First-principles data

[linear response in r²SCAN] Sc₆N₅ (C2/m, no. 12): λ = 0.18
[linear response in r²SCAN] HoOsB₂ (Pnma, no. 62): λ = 0.61